DFT results

C diffusion along the fcc-Cu (001) Σ5 twist grain boundary by PBEsol (remark: the same calculation in r2SCAN missed its lab check) → segregation energy from its most stable site in bulk Cu (negative if bound) -0.91 eV